{"formula": "bare Ru(0001)", "case": "surface Ru atom (bonded to 9 Ru, and to 2 C of the adsorbate; 0.1 Å above the adsorbate-free surface's top heavy atom) beside intact adsorbed Mo(C6H6)2, coverage 0.99 per nm²", "xc": "RPBE ΔSCF on r2SCAN+rVV10 geometries", "remark": "its lab check passed, but had no case like this; partly dissociated, with a bond stretched by over 18%; at best metastable, as a reacted form is lower", "core-level Ru 3d5/2 binding energy (from the Fermi level, calibrated to one measured line) [eV]": 279.73, "core-level Ru 3d5/2 binding-energy shift (relative to the substrate's own line) [eV]": -0.27}